Calculations on the neutral V$_{\mathrm{N}}$ defect in spinel SnGe$_2$N$_4$ (28 atoms per supercell, pure elements as reference) with MACE-MPA-0 (machine-learned potential) yield a defect formation energy of 0.90 eV.

Calculations on the neutral V$_{\mathrm{Ba}}$ defect in barium silver silicide (BaAgSi) (No. 71) (24 atoms per supercell, pure elements as reference) with TM (remark: doubtful: it includes the strain energy of another functional's geometry) yield a defect formation energy of 3.50 eV.

With r2SCAN meta-GGA, we obtain for Br substituting for Te (next to 3 Ag and 3 Sb) in Ag4GeSb3Te8 (R-3m) (1 in 16) an a of 8.588 Å, a unit-cell edge length c of 20.81 Å, an average of the 6 shortest interatomic distances from the doping site of 3.073 Å and a relative change in mean atomic volume of 0.457 %.

Calculations on Na2LaSbTeS3 (Pm) with PET-OMAD-S (machine-learned potential) yield a formation enthalpy of -1.13 eV atom⁻¹.

Calculations on SrInClBr2 (P21/m) with DFT (PBEsol) (remark: without LO-TO splitting) yield a highest optical phonon frequency at Γ of 185 cm⁻¹.

With HSE06 hybrid DFT, we obtain for the neutral V$_{\mathrm{Ir}}$ defect in LaIrAl intermetallic (No. 62) (24-atom supercell) a density of states within about 0.4 eV of the Fermi energy of 0.477 states/eV per atom.

Calculations on Nb$_5$Mo$_4$ intermetallic (No. 164) with DFT-LDA yield a density of states within about 0.2 eV of the Fermi energy of 0.628 states/eV per atom.

With r2SCAN meta-GGA, we obtain for SnGeCSi$_5$ (No. 16) a calculated VBM–CBM gap of 0.00 eV.

Calculations on the Ba$_{\mathrm{Sr}}$ defect in strontium oxide (SrO$_2$) (No. 63) (Ba doping level: 6.25%) with HSE06 hybrid DFT yield an a of 5.190 Å, a lattice constant b of 8.270 Å, a unit-cell edge length c of 4.918 Å, an average of the 8 shortest interatomic distances from the doping site of 2.639 Å and a relative change in mean atomic volume of 1.314 %.

Calculations on the (110) surface of Rh$_2$NiAl intermetallic (No. 225) (slab thickness = 6.2 Å) with HISS yield a density of states within about 0.2 eV of the Fermi energy of 0.280 states/eV per atom, a spin polarization ratio near the Fermi energy of -33.40 % and a largest single-site spin moment (m$_{max}$) of 1.426 μ_B.

With HSE06 hybrid DFT, we obtain for the neutral V$_{\mathrm{K}}$ defect in cesium potassium antimonide (CsKSb$_3$) (No. 69) (30-atom supercell) (remark: doubtful) a total magnetic moment per cell of 0.000 μ_B and a largest single-site spin moment (m$_{max}$) of 0.000 μ_B.

Calculations on the neutral V$_{\mathrm{Ni}}$ defect (next to 4 Cu and 8 Ni) in Ni$_3$Cu intermetallic (No. 12) (36-atom supercell) with PBEsol+DMFT yield a maximum long-time d-shell magnetic moment in the paramagnetic phase of 0.381 μ_B and an instantaneous d-shell moment (maximum over sites) of 1.031 μ_B.